Compound, Symmetry, Functional, Magnetic moment per atom [Bohr magnetons per atom]
HfTe, P-6m2, DFT-PBEsol, 0.0
PdCrF6, P-1, r²SCAN+U, 0.0